Formula, Symmetry, measured, Functional, Result
Bi4As2S3, P-3m1, -, r²SCAN+rVV10, D_calc 7.37 g cm⁻³; energy above the lowest-energy combination of other phases 39 meV atom⁻¹; energy of cohesion 3.07 eV per atom; total density of states (TDOS) at E_F 0.07 per eV per atom
Ba₂Bi, "I4/mmm, tetragonal", -, r²SCAN+rVV10, D_calc 6.04 g cm⁻³; energy above the lowest-energy combination of other phases 20 meV atom⁻¹; energy of cohesion 3.34 eV per atom; total density of states (TDOS) at E_F 0.41 per eV per atom
Rb2HgP, R-3m, -, r2SCAN meta-GGA, D_calc 4.61 g cm⁻³; energy above the lowest-energy combination of other phases 34 meV atom⁻¹; energy of cohesion 1.74 eV per atom
Sr5As2S2, Pnma, -, r2SCAN meta-GGA, D_calc 3.92 g cm⁻³; energy above the lowest-energy combination of other phases 44 meV atom⁻¹; energy of cohesion 4.09 eV per atom
CuCrTiO₄, "Cm, monoclinic", -, r²SCAN+U, D_calc 4.94 g cm⁻³; energy above the lowest-energy combination of other phases 64 meV atom⁻¹
Ta₃V, "Cmmm, orthorhombic", -, r2SCAN meta-GGA, D_calc 14.37 g cm⁻³; energy above the lowest-energy combination of other phases 40 meV atom⁻¹; energy of cohesion 7.15 eV per atom; total density of states (TDOS) at E_F 0.79 per eV per atom
yttrium orthocobaltite, "Cc, monoclinic", -, r2SCAN meta-GGA, D_calc 5.30 g cm⁻³; energy of cohesion 5.97 eV per atom
LuCuO3, P21212, -, r²SCAN+U, D_calc 8.03 g cm⁻³
1T-titanium(IV) selenide, -, "density = 5.26 g/cm³ (hexagonal), cohesive energy = 4.49 eV per atom (heats of formation)", r²SCAN+rVV10, D_calc 5.17 g cm⁻³; energy above the lowest-energy combination of other phases -41 meV atom⁻¹; energy of cohesion 4.74 eV per atom; total density of states (TDOS) at E_F 0.18 per eV per atom
wurtzite manganese mononitride, -, -, r2SCAN meta-GGA, D_calc 5.20 g cm⁻³; energy above the lowest-energy combination of other phases 183 meV atom⁻¹; energy of cohesion 4.41 eV per atom; total density of states (TDOS) at E_F 0.42 per eV per atom
Ti2Mn, I4/mmm, -, r2SCAN meta-GGA, D_calc 5.66 g cm⁻³; energy above the lowest-energy combination of other phases 25 meV atom⁻¹; energy of cohesion 4.26 eV per atom; total density of states (TDOS) at E_F 0.68 per eV per atom
Ga₅C, "C2/m, monoclinic", -, r2SCAN meta-GGA, D_calc 5.65 g cm⁻³; energy above the lowest-energy combination of other phases 33 meV atom⁻¹; energy of cohesion 3.60 eV per atom; total density of states (TDOS) at E_F 0.15 per eV per atom
Si₂Bi₂Se, "P2₁/m, monoclinic", -, r²SCAN+rVV10, D_calc 6.58 g cm⁻³; energy above the lowest-energy combination of other phases 180 meV atom⁻¹; energy of cohesion 3.46 eV per atom; total density of states (TDOS) at E_F 0.13 per eV per atom
La₄SbO₄I, "C2/m, monoclinic", -, r²SCAN+D4, D_calc 6.39 g cm⁻³
Cr3Mo3N5, Cm, -, r2SCAN meta-GGA, D_calc 7.80 g cm⁻³; energy of cohesion 5.30 eV per atom; total density of states (TDOS) at E_F 0.285 per eV per atom
FeIn₂SiSe₆, "C2, monoclinic", -, r²SCAN+rVV10, D_calc 4.94 g cm⁻³; energy above the lowest-energy combination of other phases 36 meV atom⁻¹; energy of cohesion 3.66 eV per atom
Ti₆N₅, "C2/m, monoclinic", -, r2SCAN meta-GGA, D_calc 5.23 g cm⁻³; energy above the lowest-energy combination of other phases -31 meV atom⁻¹; energy of cohesion 6.59 eV per atom; total density of states (TDOS) at E_F 0.45 per eV per atom
LaVF7, P21/c, -, r²SCAN+U+rVV10, D_calc 4.35 g cm⁻³; energy above the lowest-energy combination of other phases 11 meV atom⁻¹
TaTc₃O₁₂, "Im3̄m, cubic", -, r2SCAN meta-GGA, D_calc 5.15 g cm⁻³; energy above the lowest-energy combination of other phases 85 meV atom⁻¹; energy of cohesion 5.49 eV per atom; total density of states (TDOS) at E_F 0.21 per eV per atom
CeYPaO₆, "P3m1, trigonal", -, r2SCAN meta-GGA, D_calc 7.79 g cm⁻³; energy above the lowest-energy combination of other phases 20 meV atom⁻¹; energy of cohesion 7.40 eV per atom
BaNi2Cu2Au2ZnSn2, P21/m, -, r2SCAN meta-GGA, D_calc 9.57 g cm⁻³; energy above the lowest-energy combination of other phases 78 meV atom⁻¹; energy of cohesion 3.70 eV per atom; total density of states (TDOS) at E_F 0.47 per eV per atom
scandium(III) selenite, "P6₃/m, hexagonal", -, r²SCAN+rVV10, D_calc 3.69 g cm⁻³; energy above the lowest-energy combination of other phases -16 meV atom⁻¹; energy of cohesion 4.99 eV per atom
Fr₄RbAu₅, "I4/m, tetragonal", -, r2SCAN meta-GGA, D_calc 6.74 g cm⁻³
ZrW₂O₇, "P2₁/c, monoclinic", -, r²SCAN+rVV10, D_calc 8.24 g cm⁻³; energy above the lowest-energy combination of other phases 99 meV atom⁻¹; energy of cohesion 6.90 eV per atom
SrHfPtAu₂, "P3m1, trigonal", -, r2SCAN meta-GGA, D_calc 12.54 g cm⁻³; energy above the lowest-energy combination of other phases 89 meV atom⁻¹; energy of cohesion 5.01 eV per atom; total density of states (TDOS) at E_F 0.44 per eV per atom
HfGe₄Bi₅, "Pmm2, orthorhombic", -, r²SCAN+rVV10, D_calc 9.77 g cm⁻³; energy above the lowest-energy combination of other phases 181 meV atom⁻¹; energy of cohesion 3.54 eV per atom; total density of states (TDOS) at E_F 0.42 per eV per atom
La2ZnNiS6, Pc, -, r²SCAN+rVV10, D_calc 4.63 g cm⁻³; energy above the lowest-energy combination of other phases 104 meV atom⁻¹; energy of cohesion 4.86 eV per atom; total density of states (TDOS) at E_F 0.15 per eV per atom
FeCrO₃, "R3c, rhombohedral", FeCrO3 (R-3c): density = 5 g/cm³, r²SCAN+U, D_calc 5.22 g cm⁻³; energy above the lowest-energy combination of other phases 8 meV atom⁻¹
Cu3VO6, C2/c, -, r2SCAN meta-GGA, D_calc 4.57 g cm⁻³; energy above the lowest-energy combination of other phases 253 meV atom⁻¹; energy of cohesion 4.44 eV per atom
Sc₃InHf₂S₁₀, "I4₁/amd, tetragonal", -, r²SCAN+rVV10, D_calc 4.22 g cm⁻³; energy of cohesion 5.52 eV per atom
Ru₃Ir, "R3̄m, rhombohedral", -, r2SCAN meta-GGA, D_calc 15.04 g cm⁻³; energy above the lowest-energy combination of other phases 36 meV atom⁻¹; energy of cohesion 6.53 eV per atom; total density of states (TDOS) at E_F 0.89 per eV per atom
CaMg₅Bi₃, "P2/m, monoclinic", -, r2SCAN meta-GGA, D_calc 5.11 g cm⁻³; energy above the lowest-energy combination of other phases 37 meV atom⁻¹; energy of cohesion 2.39 eV per atom; total density of states (TDOS) at E_F 0.10 per eV per atom